{"formula": "monoclinic HfO2", "sg": "P2_1/c", "case": "N atom occupying an O lattice site (N_O), on the O site with 3 Hf neighbours at a mean 2.08 Å, net spin 1 μB at charge 0 and 0 μB at charge -1, in a metastable form at charge -1", "xc": "HISS", "remark": "one charge is never the lowest (negative U); such values missed their lab check", "relaxation energy (charge 0, from the geometry of charge -1) [eV]": 1.28, "Huang Rhys factor (charge 0, from the geometry of charge -1)": 36, "effective phonon energy (charge 0, along the 0/-1 configuration coordinate) [meV]": 31, "relaxation energy (charge -1, from the geometry of charge 0) [eV]": 1.27, "Huang Rhys factor (charge -1, from the geometry of charge 0)": 34, "effective phonon energy (charge -1, along the 0/-1 configuration coordinate) [meV]": 32}
{"formula": "third transition state in the aqueous cleavage of the Si-O bond of Si(OH)-O at a bridgehead of the cage Si(OSiH2O)3SiH (a cluster model of SiO2) by acid hydrolysis with H3O⁺", "case": "3 further explicit waters, etchant at 1 mol/L, associative path; at this point: Si-O breaks and H transfer", "xc": "ωB97M-V/SMD//B3LYP-D4", "Si-O Wiberg bond order (bond to the leaving group)": 0.33, "intrinsic atomic orbital charge on the central Si [e]": 1.90, "intrinsic atomic orbital charge on the leaving O [e]": -0.84}
{"formula": "gas-phase reaction AlBrI2 → AlI2 + Br", "xc": "optB88-vdW//PBE0-D3(BJ)", "remark": "not checked against measurements", "reaction enthalpy at 298 K [kJ/mol]": 376.0}
{"formula": "O vacancy near the interface of SiO2 on Si0.5Ge0.5(001) at the in-plane lattice constant of Si", "case": "4.5 Å into the amorphous SiO2 from interface 2, at a site bonded to 2 Si", "xc": "TASK", "remark": "one site in one model; not converged with the cell's size; the same calculation in HSE06 missed its lab check", "effective correlation energy U (charge +1) [eV]": -2.17}
{"formula": "clean (110) facet of W", "case": "reaction [C2H5O]* + HfCp(NMe2)3 → NMe2* + [C2H5O]Hf(C5H5)(NMe2)2 (HfCp(NMe2)3 = (cyclopentadienyl)tris(dimethylamido)hafnium) at a full inhibitor layer of ethanol (bound by EtOH → C2H5O* + ½ H2; 6.7 per nm²), 1.48 nm² cell, gas at 10 Pa", "xc": "transition-state theory on optB88-vdW//r²SCAN+rVV10", "remark": "not checked against measurements; an inhibitor lifts off the surface, over an unknown barrier; from a constrained structure, not a true saddle; the final products' energy is unknown; with estimated vibrations", "log10 of the net rate per site in s⁻¹, ignoring competing reactions (150 °C)": -52.6, "log10 of the net rate per site in s⁻¹, ignoring competing reactions (250 °C)": -43.9, "log10 of the net rate per site in s⁻¹, ignoring competing reactions (350 °C)": -38.0}
{"formula": "Cl-terminated Si(100)-(2×1) (one Cl per dimer atom)", "case": "etch step Cl2(g) → Cl (on the site's neighbour Si) + Cl (on the site's own Si), with the surface's Si-Si parted (the first reaction of Cl2 near the Si-O back bond of (*O)(*Si)(*SiCl)SiCl; O inserted in one of its back bonds), 1.18 nm² cell", "xc": "transition-state theory on HSE06-D3(BJ)//r²SCAN+rVV10 with a ωB97M-V cluster correction", "remark": "r2SCAN+rVV10 missed its lab check on barriers; another bond may react more easily", "log10 of the rate of crossing the barrier in s⁻¹ (from the gas at 1 Torr, per free site, 25 °C)": -12.1, "log10 of the rate of crossing the barrier in s⁻¹ (from the gas at 1 Torr, per free site, 250 °C)": -5.8, "log10 of the rate of crossing the barrier in s⁻¹ (from the gas at 1 Torr, per free site, 600 °C)": -2.4, "log10 of the rate constant of crossing the barrier in s⁻¹ (from the adsorbed state, 25 °C)": -5.0, "log10 of the rate constant of crossing the barrier in s⁻¹ (from the adsorbed state, 250 °C)": 2.2}
{"formula": "interstitial-type H defect near the interface of a monoclinic HfO2(001) layer on non-crystalline SiO2", "case": "4.7 Å into the monoclinic HfO2 from interface 1, bonded to 1 O at charge +1, bonded to 3 Hf at charge -1, Fermi level at the VBM of monoclinic HfO2, against H2 molecules", "xc": "DFT-r2SCAN", "remark": "one site in one model; not checked against measurements", "formation energy (charge +1) [eV]": -1.84, "formation energy (charge -1) [eV]": 4.61}
{"formula": "non-polar orthorhombic HfO2 (space group Pbcn) doped with 3.12 cat.% Mg and charge-balanced by oxygen vacancies on 1.56% of oxygen sites", "case": "clamped to the polar phase's (001) plane at 0% biaxial strain, in its own lowest orientation, one quasi-random Hf31MgO63 cell", "xc": "HSE06 on r²SCAN+rVV10 geometries", "remark": "not checked against measurements", "calculated band gap (counting any defect levels) [eV]": 5.59}